First-principles data

DFT-PBEsol run on A15 PtNb3, Pd at the Pt position, 1 in 8 (remark: doubtful) finished: N(E) within ~0.4 eV of EF = 1.047 states/eV per atom